DFT results

formula & space group & system & measured & theory & E$_{vac}$ − E$_{VBM}$ [eV] \\
\hline
cinnabar (HgS) & P3221 & (10-10) surface, 8.3 Å film & HgS (phase not stated): ionisation energy = 5.9 eV (photoelectric threshold) & DFT (PBEsol) & 5.8 \\
B$_{2}$NP & R3m, no. 160 & (11$\bar{2}$0) slab, 5.8 Å thick film & - & r2SCAN meta-GGA & 5.6 \\
zinc-blende CdS & F-43m & (110) surface, 18.8 Å film & CdS (phase not stated): ionisation energy = 6.7 eV (single crystal, (110) face, 1x1 surface) & PBE0@PBE & 7.0 \\
wurtzite zinc(II) sulfide & P6$_{3}$mc, no. 186 & (11$\bar{2}$0) slab, 5.7 Å thick film & ZnS (phase not stated): ionisation energy = 7.5 eV (photothreshold) & DFT (PBE) & 6.2 \\
SnGe$_{2}$SeTe$_{2}$ & P3m1, no. 156 & (11$\bar{2}$0) slab, 6.3 Å thick film & - & PW91 & 4.9 \\
Ga$_{3}$PAs$_{2}$ & P6$_{3}$mc, no. 186 & (10$\bar{1}$0) slab, 3.4 Å thick film & - & HSE06@PBE & 5.7 \\
CdI2-type magnesium dichloride & - & atomically thin sheet, 4-layer stack & - & DFT-LDA & 8.2 \\
tetragonal hafnium dioxide & - & (100) slab, 3.6 Å thick film & - & DFT (PBEsol) & 6.1 \\
ZnSnN$_{2}$ (zinc tin nitride) & P3m1, no. 156 & (11$\bar{2}$0) slab, 3.4 Å thick film & - & RPBE & 5.2 \\
AgPS3 & C2/m & (110) surface, 22.6 Å film & - & PBE+D3 & 5.7 \\
SnGe & F$\bar{4}$3m, no. 216 & (110) slab, 8.6 Å film with H-terminated surfaces & - & DFT (PBEsol) & 4.5 \\
alpha-stannous oxide & - & atomically thin sheet, 1 layer thick & SnO (P4/nmm): ionisation energy = 4.65 eV (film, p-type, measured in air, photoelectron spectroscopy in air) & DFT-LDA & 5.4 \\
GeSnO$_{4}$ & Cmmm, no. 65 & (010) slab, 6.6 Å thick film & - & r2SCAN meta-GGA & 8.0 \\
SiO2 & Pna21 & (100) surface, 5.1 Å film & SiO2 (amorphous): ionisation energy = 9.4 eV & DFT (PBE) & 8.4 \\
Bi2Te3 & - & sheet & - & HSE06 hybrid DFT & 5.8 \\
Bi$_{2}$Sb$_{4}$Se$_{6}$Te$_{3}$ & C2/m, no. 12 & atomically thin sheet, 2-layer stack & - & PBE+D3(BJ) & 5.2 \\
CdZnS$_{2}$ & - & (11$\bar{2}$0) slab, ≈8-Å-thick layer with the outermost S substituted by Te, indices in the ordered crystal's lattice basis & - & r2SCAN meta-GGA & 6.1 \\
ScInN$_{2}$ & R$\bar{3}$m, no. 166 & (11$\bar{2}$0) slab, 9.8 Å thick film & - & DFT (PBE) & 4.0 \\
Cd$_{2}$PI & R3m, no. 160 & (11$\bar{2}$0) slab, 4.3 Å thick film & - & r2SCAN meta-GGA & 5.8 \\
SnSb$_{2}$Te$_{4}$ & - & atomically thin sheet, +1% in-plane biaxial strain & - & HSE06 hybrid DFT & 5.1 \\
In$_{2}$PAs & Pmn2$_{1}$, no. 31 & (100) slab, 6.4 Å thick film & - & DFT (PBE) & 5.1 \\
wurtzite AlN & P63mc & (10-10) surface, 13.6 Å film & AlN (P63mc): ionisation energy = 9.5 eV (air-exposed epitaxial film, unchanged after sputter and anneal, synchrotron ARUPS) & HSEsol & 6.6 \\
Li$_{2}$ZrMoO$_{6}$ & R$\bar{3}$, no. 148 & (11$\bar{2}$0) slab, 7.6 Å thick film & - & HSE06@PBE & 7.9 \\
CdZnSe$_{2}$ & R3m, no. 160 & (11$\bar{2}$0) slab, 12.6 Å thick film & - & r2SCAN meta-GGA & 6.0 \\